First-principles data

Formula  Method  Remark  Result
a-Fe-B-Sc (29 at.% B and 12 at.% Sc, balance Fe)  r2SCAN  a learned potential made the glass  density 6.20 g/cm³
non-crystalline ITO (In:Sn = 78:22)  r²SCAN+rVV10  a learned potential made the glass  density 6.72 g/cm³
non-crystalline silicon aluminum boron oxide (Si0.58Al0.33B0.09O1.79)  r²SCAN+rVV10  a learned potential made the glass  density 2.45 g/cm³
non-crystalline Se-Ge-Te (23 at.% Ge and 19 at.% Te, balance Se)  r²SCAN+rVV10  a learned potential made the glass  density 4.518 g/cm³; Young's modulus 15.850 GPa; mean coordination 2.473; mean bond length 2.446 Å; formation energy -0.113 eV/atom
amorphous Ge39Sb27Se34  r²SCAN+rVV10  a learned potential made the glass  density 5.252 g/cm³; Young's modulus 34.955 GPa; mean coordination 3.137; mean bond length 2.584 Å; formation energy -0.028 eV/atom
non-crystalline tantalum germanium zinc aluminum oxide (Ta0.58Ge0.25Zn0.09Al0.08O2.16)  r²SCAN+rVV10  a learned potential made the glass  density 6.42 g/cm³
non-crystalline Se-Ge-Ga (22 at.% Ge and 11 at.% Ga, balance Se)  a learned potential  -  density 4.182 g/cm³; number density 32.893 atoms/nm³; mean coordination 2.733
non-crystalline tantalum hafnium oxide (Ta0.95Hf0.05O2.475)  r²SCAN+rVV10  a learned potential made the glass  density 7.657 g/cm³; Young's modulus 107.378 GPa; mean coordination of the cations 5.785; mean bond length 1.973 Å; formation energy -3.056 eV/atom
non-crystalline tantalum zirconium oxide (Ta0.58Zr0.42O2.29)  r²SCAN+rVV10  a learned potential made the glass  density 6.96 g/cm³
amorphous Si52Al48 oxynitride with 16% N  a learned potential  -  density 2.643 g/cm³; number density 78.820 atoms/nm³; mean coordination of the cations 4.134
amorphous Al66Si28Hf6 oxynitride with 26% N  r²SCAN+rVV10  a learned potential made the glass  density 3.499 g/cm³; Young's modulus 163.890 GPa; mean coordination of the cations 4.448; mean bond length 1.823 Å; formation energy -2.625 eV/atom
non-crystalline Te-Ge-Se (34 at.% Ge and 26 at.% Se, balance Te)  r²SCAN+rVV10  a learned potential made the glass  density 4.96 g/cm³
non-crystalline hafnium lanthanum aluminum oxide (Hf0.72La0.2Al0.08O1.86)  r²SCAN+rVV10  a learned potential made the glass  density 8.289 g/cm³; Young's modulus 136.720 GPa; mean coordination of the cations 6.373; mean bond length 2.187 Å; formation energy -3.718 eV/atom
non-crystalline silicon tantalum oxide (Si0.88Ta0.12O2.06)  a learned potential  -  density 2.798 g/cm³; number density 64.910 atoms/nm³; mean coordination of the cations 4.116
non-crystalline Se-Te-Ge-As (29 at.% Te, 24 at.% Ge and 7 at.% As, balance Se)  r²SCAN+rVV10  a learned potential made the glass  density 4.716 g/cm³; Young's modulus 17.527 GPa; mean coordination 2.560; mean bond length 2.497 Å; formation energy -0.075 eV/atom
amorphous Co89P6B5  r2SCAN  a learned potential made the glass; some cells are partly ordered  density 8.53 g/cm³
non-crystalline hafnium silicon niobium oxide (Hf0.58Si0.25Nb0.17O2.085)  r²SCAN+rVV10  a learned potential made the glass  density 6.527 g/cm³; Young's modulus 101.103 GPa; mean coordination of the cations 5.513; mean bond length 1.983 Å; formation energy -3.343 eV/atom
amorphous Ge40Ga26Se34  r²SCAN+rVV10  a learned potential made the glass  density 4.99 g/cm³
non-crystalline tin indium gallium zinc oxide (Sn0.47In0.23Ga0.2Zn0.1O1.685)  r²SCAN+rVV10  a learned potential made the glass  density 6.275 g/cm³; Young's modulus 120.200 GPa; mean coordination of the cations 5.393; mean bond length 2.047 Å; formation energy -1.784 eV/atom
non-crystalline HfMgZrON (17.6 at.% Hf, 15.3 at.% Mg, 6.3 at.% Zr, 56.6 at.% O and 4.3 at.% N)  r²SCAN+rVV10  a learned potential made the glass  density 6.85 g/cm³
non-crystalline IGO (In:Ga = 64:36)  r²SCAN+rVV10  a learned potential made the glass  density 6.42 g/cm³
non-crystalline Ge-S-Te (32 at.% S and 30 at.% Te, balance Ge)  r²SCAN+rVV10  a learned potential made the glass  density 4.321 g/cm³; Young's modulus 22.997 GPa; mean coordination 2.743; mean bond length 2.457 Å; formation energy -0.103 eV/atom
non-crystalline aluminum silicon strontium oxide (Al0.39Si0.36Sr0.25O1.555)  a learned potential  -  density 3.082 g/cm³; number density 70.357 atoms/nm³; mean coordination of the cations 4.804
amorphous Ge16Te63Se21  r²SCAN+rVV10  a learned potential made the glass  density 5.21 g/cm³